Q: What does r2SCAN give for orthorhombic CoSmGe₂ [Cmcm, No. 63] (remark: 4f moments left out; the magnetic order is undecided)?
A: The maximum on-site magnetic moment is 0.87 μB, the μ_0M_s is 0.12 T, the abs(P(EF)) is 7 % and the E(lowest non-FM order) − E(FM) is 0.0 meV per magnetic atom.

Task: estimate the HSE06 result for cubic CdCm₂Se₄ [Fd3̄m, No. 227].
Answer: calculated E_gap 1.26 eV

Task: estimate the PBEsol result for Zr7Nb2N10 [P63/mmc].
Answer: density 7.25 g/cm^3, energy above the convex hull of competing phases 129 meV per atom and density of states at the Fermi level 0.34 per eV per atom

Q: What does r2SCAN give for tetragonal ordered BeSe₀.₅S₀.₅ [I4̄2d, No. 122]?
A: The E_form is -1.07 eV/atom.

Task: estimate the r2SCAN result for RaAcS2 [Fd-3m].
Answer: density 6.77 g/cm^3, energy above the convex hull of competing phases 18 meV per atom, cohesive energy per atom 4.99 eV/atom and density of states at the Fermi level 0.35 per eV per atom

Task: estimate the r2SCAN result for triclinic WAgO₄ [P1̄, No. 2].
Answer: density 7.70 g/cm^3, energy above the convex hull of competing phases 28 meV per atom and cohesive energy per atom 5.27 eV/atom

Task: estimate the r2SCAN+rVV10 result for trigonal Zr₅TlB₈Bi [P3m1, No. 156].
Answer: E_form -0.88 eV/atom

Q: What does r2SCAN+D4 give for a (101̄4)-oriented trigonal CdTe₃ surface [P3̄m1, No. 164] (remark: perhaps lowered by a distortion)?
A: The surface energy γ is 0.14 J/m2.

Q: What does HSE06 with spin-orbit coupling give for orthorhombic GaMgLiP₂ [Fdd2, No. 43]?
A: The difference between the direct and fundamental band gaps (HSE06+SOC) is 0.00 eV and the HSE06 energy gap without minus with spin-orbit interaction is 0.02 eV.

Q: What does r2SCAN+rVV10 give for a (110)-oriented orthorhombic Al₂CuPN₄ surface [Pmn2₁, No. 31]?
A: The ionization energy is 4.74 eV.

Task: estimate the r2SCAN+rVV10 result for triclinic Zr₄HfSc₇Ba₄AsS₂₃ [P1, No. 1].
Answer: shear modulus G 27 GPa and Young's modulus 68 GPa

Q: What does r2SCAN give for rhombohedral InRhB₂O₆ [R3̄, No. 148]?
A: The density is 5.70 g/cm^3, the energy above the convex hull of competing phases is 14 meV per atom and the cohesive energy per atom is 5.73 eV/atom.

Q: What does r2SCAN give for orthorhombic La₂OTe₂ [Pmmn, No. 59]?
A: The mean atomic volume is 28.8 Å^3/atom.

Q: What does r2SCAN+rVV10 give for a (101̄0)-oriented trigonal Ra₂P₂S₆ surface [P31m, No. 157]?
A: The surface energy γ is 0.62 J/m2.

Task: estimate the r2SCAN+rVV10 result for a (110)-oriented tetragonal AlIn₈As₉ surface [I4̄m2, No. 119].
Answer: surface energy γ 0.89 J/m2

Q: What does HSE06 give for monoclinic BaCs₂SiO₄ [P2₁/c, No. 14]?
A: The calculated E_gap is 5.10 eV.

Task: estimate the r2SCAN result for tetragonal CuLa₂LiO₂Se₂ [P4/nmm, No. 129].
Answer: bulk modulus 72 GPa

Q: What does r2SCAN give for the (0001) surface of Zr14N15 [P-3m1] (remark: on (0001), O next to Zr, H to N)?
A: The r2SCAN dissociative adsorption energy of H₂O (adjacent fragments) is -1.32 eV.

Q: What does r2SCAN give for Zn4Be3Si3O13 [P-43n]?
A: The total magnetic moment per atom is 0.00 μB per atom.

Task: estimate the r2SCAN+rVV10 result for tetragonal Al₂NaKTe₂S₂ [P42₁2, No. 90].
Answer: shear modulus G 14 GPa and Young's modulus 35 GPa

Task: estimate the r2SCAN result for orthorhombic Cu₂O₃ [Fdd2, No. 43].
Answer: E_form -0.55 eV/atom

Q: What does r2SCAN give for trigonal La₂RbTe₃ [P3̄m1, No. 164]?
A: The density is 5.34 g/cm^3, the energy above the convex hull of competing phases is 10 meV per atom, the cohesive energy per atom is 4.35 eV/atom and the density of states at the Fermi level is 0.36 per eV per atom.

Q: What does r2SCAN+rVV10 give for a (0001)-oriented trigonal DyH₂Cl surface [P3̄m1, No. 164]?
A: The surface energy γ is 0.12 J/m2.

Task: estimate the r2SCAN+rVV10 result for trigonal Bi₂Sr₂Se₅ [P3̄m1, No. 164].
Answer: total magnetic moment per atom 0.00 μB per atom